Simulation summary

Calculations on tetragonal Ba2HfNbO6 (P4/mmm, no. 123) (+4.5% shear strain between [001] and [110]) with AM05 yield a density of states within about 0.2 eV of the Fermi level of 0.213 states/eV per atom. With DFT (r2SCAN), we obtain for hexagonal TiMoCo6 (P-6m2, no. 187) (-1.2% biaxial strain in the (0001) plane) a density of states within about 0.2 eV of the Fermi level of 0.765 states/eV per atom, an energy relative to the unstrained cell of 5.618 meV/atom and a mean in-plane stress, positive in tension of -7.143 GPa. Calculations on monoclinic CuIn4AuSn4 (C2, no. 5) (+1.5% biaxial strain in the (001) plane, other dimensions held) with PBE+D3 (remark: doubtful: the k-mesh, or the interpolation on it, may be too coarse) yield a density of states within about 0.2 eV of the Fermi level of 0.388 states/eV per atom. With DFT-PBEsol, we obtain for bcc La (at 4 GPa) a density of states within about 0.2 eV of the Fermi level of 2.672 states/eV per atom and a mean Fermi velocity of 3.436 10⁵ m/s. With revTPSS, we obtain for orthorhombic TaAl (Cmmm, no. 65) a density of states within about 0.2 eV of the Fermi level of 0.364 states/eV per atom and a mean Fermi velocity of 5.697 10⁵ m/s. Calculations on rock-salt YAs (Fm-3m) with DFT-PBE yield a density of states within about 0.2 eV of the Fermi level of 0.111 states/eV per atom, a shear modulus (Hill average) of 51.25 GPa, a Young's modulus (Hill average) of 125.8 GPa, an elastic constant C11 of 180.4 GPa, an elastic constant C12 of 24.95 GPa and an elastic constant C44 of 38.56 GPa. Calculations on orthorhombic TiPtSiGe (Pmc21, no. 26) with DFT-PBEsol (remark: doubtful: it relaxed to a cell whose proportions differ from the given one's by over 8%) yield a density of states within about 0.2 eV of the Fermi level of 0.623 states/eV per atom. With optB88-vdW, we obtain for orthorhombic VWC2 (Pmm2, no. 25) a density of states within about 0.2 eV of the Fermi level of 0.761 states/eV per atom and a mean Fermi velocity of 2.927 10⁵ m/s.